Simulation summary

## Al2N in P3m1
r2SCAN results
theoretical density: 2.93 g/cm^3
energy above the convex hull of competing phases: 141 meV atom⁻¹
cohesive energy: 4.94 eV/atom
total DOS at the Fermi energy: 0.16 per eV per atom

## BiAlO3 in Cm
r²SCAN+rVV10 results
remark: with spin-orbit coupling
energy above the convex hull of competing phases: 44 meV atom⁻¹

## SnZnCdSb2Se in P3m1
r²SCAN+rVV10 results
rigidity modulus: 20 GPa
elastic modulus: 53 GPa

## Zn2CrO4 in Fd-3m
r²SCAN+U results
net magnetization: 0.00 μ_B/atom

## BiLaSbO6 in P-31c
r²SCAN+rVV10 results
theoretical density: 6.90 g/cm^3
energy above the convex hull of competing phases: 103 meV atom⁻¹
cohesive energy: 5.01 eV/atom
total DOS at the Fermi energy: 0.04 per eV per atom

## NiMn5Si6 in P21
r2SCAN results
net magnetization: 0.00 μ_B/atom

## NiVSi2 in Immm
r2SCAN results
maximum local magnetic moment: 1.19 μB
J_s: 0.00 T
modulus of the electron spin polarization P(E_F): 0.00 %
energetic preference for ferromagnetism over the lowest-lying alternative ordering: -15 meV per magnetic atom

## maghrebite (MgAl2(AsO4)2(OH)2·8H2O)
r2SCAN results
net magnetization: 0.00 μ_B/atom

## Pd3S4 in Fd-3m
r2SCAN results
net magnetization: 0.00 μ_B/atom

## RbLiCl2 in Cmcm
r2SCAN results
theoretical density: 2.53 g/cm^3
energy above the convex hull of competing phases: -4 meV atom⁻¹
cohesive energy: 3.39 eV/atom

## Bi2NiS5 in P-1
r²SCAN+rVV10 results
computed minimum direct band gap: 0.46 eV

## VTiAs2 in P21/m, (011) slab
PBEsol results
surface energy γ: 1.47 J/m2